Calculated properties

With RPBE, we obtain for the (0001) surface of copper telluride (CuTe) (No. 156) a RPBE-calculated hydrogen adsorption energy ΔE_H* of -0.06 eV. With r2SCAN, we obtain for copper beryllium gallium selenide (CuBe2GaSe4) (No. 121) a shear modulus of 42 GPa and a Young's modulus of elasticity of 107 GPa. With r2SCAN, we obtain for ScRu2Al2 (I4/mmm) a formation energy from the elements of -0.72 eV per atom. Calculations on InNb3O6 (P-62m) with r2SCAN yield a formation energy from the elements of -2.32 eV per atom. With r2SCAN, we obtain for the (11-20) surface of Mg-Cu-Be compound MgCu2Be3 (No. 191) a work function Φ of 4.39 eV. Calculations on O16 Re1 V1 W2 Zr2 (No. 2) with r²SCAN+rVV10 yield a shear modulus of 51 GPa and a Young's modulus of elasticity of 133 GPa. With r²SCAN+rVV10, we obtain for Li2PbTeO6 (Pnn2) a crystallographic density Dx of 6.84 g/cc, a ΔE vs. competing phases of 19 meV per atom and a cohesive energy of 4.08 eV per atom. Calculations on Ti4WB2HTe (I4/mcm) with r2SCAN yield a formation energy from the elements of -0.68 eV per atom.